First-principles data

Task: estimate the GGA-PBEsol result for the (1 0 0) face of BeHgZnS3 (space group Imm2, orthorhombic) (5.6 Å film).
Answer: surface energy γ 0.49 J/m^2

Q: What does r²SCAN give for the (0 0 1) face of Ca4IrPt (space group C2/c, monoclinic) (5.2 Å film)?
A: The surface energy γ is 0.53 J/m^2.

Task: estimate the GGA-PBEsol result for the (1 1 0) face of InTeS (space group P21/c, monoclinic) (8.4 Å film).
Answer: surface energy γ 0.28 J/m^2

Q: What does PET-OMat-S (machine-learned potential) give for the (1 0 0) face of HfMoO4 (space group Cmmm, orthorhombic) (10.0 Å film)?
A: The surface energy γ is 1.17 J/m^2.

Q: What does SevenNet-0 (machine-learned potential) give for the (0 1 0) face of SrCF (space group C2/m, monoclinic) (6.1 Å film)?
A: The surface energy γ is 0.52 J/m^2.

Task: estimate the HSE result for the (10-10) face of La3Ir2PtSn3 (space group P-62m, hexagonal) (19.4 Å film) (remark: doubtful: it includes the strain energy of another functional's geometry).
Answer: surface energy γ 1.13 J/m^2

Q: What does r²SCAN give for the (1 0 0) face of LaPdZnGa2 (space group I-4m2, tetragonal) (8.7 Å film)?
A: The surface energy γ is 1.19 J/m^2.

Q: What does optB86b-vdW give for the (0 0 1) face of wolframite indium orthoniobate (10.3 Å film) (remark: doubtful: it includes the strain energy of another functional's geometry)?
A: The surface energy γ is 1.45 J/m^2.